DFT results

| Formula | Space group | measured | Method | Birefringence | Refractive index |
|---|---|---|---|---|---|
| monoclinic Sc₂Se₃O₁₀ | P2₁/c | - | r2SCANh, of the electrons alone, at long wavelengths | 0.155 | 1.771 |
| Sr2Hf3O8 | C2/m | - | PBE0, of the electrons alone, at long wavelengths | 0.147 | 1.830 |
| monoclinic HfZn₂O₄ | C2/m | - | B3LYP, of the electrons alone, at long wavelengths | 0.080 | 1.904 |
| orthorhombic Mo₃Y₂O₁₂ | Pba2 | Mo3Y2O12 (phase not stated): refractive index 2.031 (at 589 nm) | r2SCANh, of the electrons alone, at long wavelengths | 0.046 | 1.773 |
| monoclinic MoSrBa₂O₆ | P2₁/c | - | r2SCANh, of the electrons alone, at long wavelengths | 0.007 | 2.041 |
| monoclinic BaTeO₃ | P2₁/m | - | B3LYP, of the electrons alone, at long wavelengths | 0.133 | 1.825 |
| rhombohedral NiGeB₂O₆ | R3̄ | - | HSE06, on the structure from r2SCAN+U, of the electrons alone, at long wavelengths | 0.101 | 1.860 |
| monoclinic ZnLi₂GeO₄ | Pc | - | r2SCAN, of the electrons alone, at long wavelengths | 0.031 | 1.761 |
| Dy2Sn2O7 | Fd-3m | - | r2SCAN0, of the electrons alone, at long wavelengths | 0.000 | 1.915 |
| MgFeVMo3O14 | P21 | - | HSE06, on the structure from r2SCAN+U, of the electrons alone, at long wavelengths | 0.085 | 1.876 |
| trigonal TiGdSbO₆ | P312 | - | HSE06, on the structure from r2SCAN+U, of the electrons alone, at long wavelengths | 0.178 | 2.014 |
| Sc3AlO6 | R-3 | - | HSE06, of the electrons alone, at long wavelengths | 0.015 | 1.934 |